Computed values

- α-cristobalite SiO2(101) surface with 4.9 single silanols/nm², etch step (*O)3Si(CF3) + H2O(g) → (*O)2Si(CF3)(OH) + *OH (H2O breaking the Si-O back bond), computational cell spanning 1.63 nm² in the surface plane: rev-vdW-DF2//r2SCAN+rVV10 (remark: not checked against measurements) adsorption energy E_ads before reaction (negative = exothermic) -0.53 eV, reaction energy ΔEr (product relative to isolated reactants) -0.02 eV, energy of reaction from isolated reactants to product at the most favorable site sampled -0.16 eV
- (2×1)-reconstructed Si(100) carrying one H on every dimer atom, etch step (*Si)2(*SiH)SiH + Cl2(g) → (*Si)2SiHCl + *SiHCl (Cl2 breaking the Si-Si dimer bond), simulation cell with a 1.18 nm² cross-section parallel to the surface: rev-vdW-DF2//r2SCAN+rVV10 (remark: not checked against measurements) E_ads before reaction (negative = bound) -0.20 eV, ΔE from the separated reactants to the product -3.24 eV